DFT results

We ran vdW-DF2 on orthorhombic WAlO4 (space group Pmmm, No. 47) and found that its theoretical bandgap energy is 0.00 eV.

We ran r²SCAN on a 2D slab of ordered GeS1.5Te0.5 (isotropic in-plane strain of -1.6%) and found that its theoretical bandgap energy is 0.00 eV.

We ran PET-OMat-S (machine-learned potential) on trigonal TiNbNi2Cd2 (space group P-3m1, No. 164) and found that its lowest q = 0 optical phonon frequency ν_opt (minus sign if imaginary) is 66.50 cm-1.

When monoclinic CsY5S8 (space group C2/m, No. 12) is calculated with PET-OMat-S (machine-learned potential), the V/N is 27.8 A^3/atom.

We ran HSE06 on alpha-WO3 (space group P4/nmm, No. 129) (remark: doubtful) and found that its hole eff. mass (directional harmonic avg.) is 1.532 m₀.

We ran HSE06 on tetragonal Mg2HfAl (space group P4/mmm, No. 123) and found that its bulk modulus is 76 GPa.

When triclinic C8H12N4 (space group P-1, No. 2) (+1.2% [001] uniaxial strain) is calculated with vdW-DF-cx (remark: doubtful), the electron effective mass is 4.91 m₀.

We ran M11 on triclinic C6H8Cl6Cu2N4 (space group P-1, No. 2) ((001) in-plane biaxial strain of -1.6%) (remark: not the ground state) and found that its largest on-site spin moment is 0.742 Bohr magnetons.

We ran HSE06 on tetragonal NaLiMoO4 (space group I-4, No. 82) and found that its theoretical bandgap energy is 6.29 eV.

When cotunnite (PbCl2) (applied [010]–[100] shear of +0.75%) is calculated with r²SCAN (remark: without LO-TO splitting), the highest-frequency Γ mode without LO–TO splitting is 223 cm-1.

We ran r²SCAN on tetragonal SrCrF4 (space group I4/mcm, No. 140) (magnetic ordering: ferromagnetic) and found that its largest on-site spin moment is 3.731 Bohr magnetons.

When rhombohedral Co2CuAl4 (space group R-3m, No. 166) is calculated with PBEsol, the mean density of states in a window of roughly ±0.2 eV centred on E_F is 0.350 states/eV per atom.

We ran HSE12 on NbW4Mo5 (space group P4/mmm) (remark: doubtful: the k-mesh, or the interpolation on it, may be too coarse) and found that its mean density of states in a window of roughly ±0.2 eV centred on E_F is 0.398 states/eV per atom.

When tetragonal BeMn3Te4 (space group P-4m2, No. 115) is calculated with PBEsol, the largest on-site spin moment is 4.089 Bohr magnetons.

We ran MGGAC on hexagonal BSe (space group P63/mmc, No. 194) and found that its mean density of states in a window of roughly ±0.2 eV centred on E_F is 0.165 states/eV per atom and its average band velocity magnitude at E_F is 11.75 10⁵ m/s.

When PbS2 (space group I4/mcm) is calculated with SevenNet-0 (machine-learned potential), the formation enthalpy is -0.27 eV atom⁻¹.